Simulation summary

Task: estimate the r2SCAN+rVV10 result for Co3Na3Ni11O28 in P1, no. 1 (no spin).
Answer: volume 11.5 Å³ per atom

Q: What does BEEF-vdW against the same mixture give for Nb3Si in Cmcm, no. 63 (compare: mixture)?
A: The energy in BEEF-vdW above the mixture of its competing phases is 54 meV per atom.